Calculated properties

- Co(0001) (clean surface), surface Co atom (bonded to 9 Co, and to F of the adsorbate; 0.1 Å above the adsorbate-free surface's top heavy atom; one of 7 alike) beside reacted SF6 (split into F4S (on Co) and 2 × F (on Co)), coverage 1.19 per nm²: PBEsol ΔSCF on r2SCAN+rVV10 geometries (remark: its lab check passed, but had no case like this; other products may be lower; about the mean of a spin-split line) core-level Co 2p3/2 binding-energy shift (relative to the substrate's own line) -0.21 eV
- bare CoSi2(111) slab whose topmost trilayer is Si–Co–Si, surface Co atom (bonded to 7 Si, and to C of the adsorbate; 0.6 Å below the adsorbate-free surface's top heavy atom) beside intact adsorbed COS, coverage 0.91 per nm²: r2SCAN ΔSCF on r2SCAN+rVV10 geometries (remark: its lab check passed, but had no case like this; at best metastable, as a reacted form is lower) core-level Co 2p3/2 binding-energy shift (relative to the substrate's own line) 0.35 eV, initial-state part of the Co 2p3/2 shift (relative to the substrate's own line) 0.37 eV, final-state (screening) part of the Co 2p3/2 shift (relative to the substrate's own line) -0.02 eV
- clean C54 TiSi2(001) surface, Co atom (bonded to 7 C, and to Si and Ti of the surface) of intact adsorbed CoCp(CO)2, coverage 0.64 per nm²: r2SCAN ΔSCF on r2SCAN+rVV10 geometries (remark: not checked against measurements; the thin slab distorts; the surface is metastable, as it has a lower form; at best metastable, as a reacted form is lower; a bond of the surface opens; less sure for a transition metal in a compound) core-level Co 2p3/2 binding-energy shift (relative to Co bonded to 7 C in gaseous CoCp(CO)2, after adding the adsorbate-free surface's work function) -3.29 eV, initial-state part of the Co 2p3/2 shift (relative to Co bonded to 7 C in gaseous CoCp(CO)2, after adding the adsorbate-free surface's work function) -0.21 eV, final-state (screening) part of the Co 2p3/2 shift (relative to Co bonded to 7 C in gaseous CoCp(CO)2, after adding the adsorbate-free surface's work function) -3.08 eV
- Mo(110) (clean surface), Co atom (in C5H5Co; bonded to 5 C, and to 4 Mo of the surface) of the adsorbed product of the step Co(C5H5)(CO)* → Co(C5H5)* + CO* (earlier: CoCp(CO)2 dissociates at its bond to CO), coverage 0.89 per nm²: RPBE ΔSCF on r2SCAN+rVV10 geometries (remark: not checked against measurements; the product may have lower forms; less sure for a transition metal in a compound) core-level Co 2p3/2 binding-energy shift (relative to Co bonded to 7 C in gaseous CoCp(CO)2, after adding the adsorbate-free surface's work function) -3.25 eV
- Ru(0001) (clean surface), Co atom (in C6H5CoO; bonded to 6 C, and to 3 Ru of the surface) of reacted CoCp(CO)2 (split into C6H5CoO (on Ru) and CO (on Ru)), coverage 0.99 per nm²: RPBE ΔSCF on r2SCAN+rVV10 geometries (remark: not checked against measurements; other products may be lower; less sure for a transition metal in a compound) core-level Co 2p3/2 binding-energy shift (relative to Co bonded to 7 C in gaseous CoCp(CO)2, after adding the adsorbate-free surface's work function) -2.69 eV
- amorphous SiO2 with 4.1 OH groups/nm², Co atom (in a molecule with no bond to the surface; bonded to 7 C) of intact adsorbed CoCp(CO)2, coverage 0.69 per nm²: r2SCAN ΔSCF on r2SCAN+rVV10 geometries (remark: not checked against measurements; one small patch, and a learned potential made the glass; the surface is metastable, as it has a lower form; less sure for a transition metal in a compound) core-level Co 2p3/2 binding-energy shift (relative to Co bonded to 7 C in gaseous CoCp(CO)2) -0.19 eV, initial-state part of the Co 2p3/2 shift (relative to Co bonded to 7 C in gaseous CoCp(CO)2) 0.55 eV, final-state (screening) part of the Co 2p3/2 shift (relative to Co bonded to 7 C in gaseous CoCp(CO)2) -0.74 eV
- pristine (0001) facet of α-phase Al2O3, Co atom (bonded to 7 C) of intact adsorbed CoCp(CO)2, coverage 0.73 per nm²: HSE06 ΔSCF on r2SCAN+rVV10 geometries (remark: not checked against measurements; less sure, as electrons probably drifted into a level that the hole pulls down; less sure for a transition metal in a compound) core-level Co 2p3/2 binding-energy shift (relative to Co bonded to 7 C in gaseous CoCp(CO)2) 0.64 eV
- bare NiSi(010), in the setting Pnma, whose b is the shortest axis, Co atom (bonded to 3 C and N, and to Si and Ni of the surface) of intact adsorbed Co(CO)3(NO), coverage 0.89 per nm²: r2SCAN ΔSCF on r2SCAN+rVV10 geometries (remark: not checked against measurements; the thin slab distorts; the surface is metastable, as it has a lower form; partly dissociated, with a bond stretched by over 18%; a bond of the surface opens; less sure for a transition metal in a compound) core-level Co 2p3/2 binding-energy shift (relative to Co bonded to N and 3 C in gaseous Co(CO)3(NO), after adding the adsorbate-free surface's work function) -3.34 eV, initial-state part of the Co 2p3/2 shift (relative to Co bonded to N and 3 C in gaseous Co(CO)3(NO), after adding the adsorbate-free surface's work function) -0.52 eV, final-state (screening) part of the Co 2p3/2 shift (relative to Co bonded to N and 3 C in gaseous Co(CO)3(NO), after adding the adsorbate-free surface's work function) -2.82 eV
- Ir(111) (clean surface), Co atom (in C5H5Co; bonded to 5 C, and to 3 Ir of the surface) of reacted CoCp(CO)2 (split into C5H5Co (on Ir) and 2 × CO (on Ir)), coverage 0.98 per nm²: r2SCAN ΔSCF on r2SCAN+rVV10 geometries (remark: not checked against measurements; other products may be lower; less sure for a transition metal in a compound) core-level Co 2p3/2 binding-energy shift (relative to Co bonded to 7 C in gaseous CoCp(CO)2, after adding the adsorbate-free surface's work function) -2.47 eV, initial-state part of the Co 2p3/2 shift (relative to Co bonded to 7 C in gaseous CoCp(CO)2, after adding the adsorbate-free surface's work function) 0.89 eV, final-state (screening) part of the Co 2p3/2 shift (relative to Co bonded to 7 C in gaseous CoCp(CO)2, after adding the adsorbate-free surface's work function) -3.36 eV
- clean (110) surface of RuAl, Co atom (bonded to 5 C and Co, and to 2 Al and Ru of the surface) of intact adsorbed dicobalt hexacarbonyl tert-butylacetylene, coverage 1.00 per nm²: RPBE ΔSCF on r2SCAN+rVV10 geometries (remark: not checked against measurements; at best metastable, as a reacted form is lower; less sure for a transition metal in a compound) core-level Co 2p3/2 binding-energy shift (relative to Co bonded to 5 C and Co in gaseous CCTBA, after adding the adsorbate-free surface's work function) -3.03 eV